{"compound": "LiNbO3-type ZnGeO3", "space_group": "R3c, no. 161", "method": "r2SCAN meta-GGA", "E_f [eV per atom]": -1.69}
{"compound": "La3Ni2Zn", "space_group": "P21/c", "system": "interstitial H", "method": "r2SCAN meta-GGA", "M_tot(host cell + one H atom) − M_tot(host cell) [Bohr magnetons]": 0.00}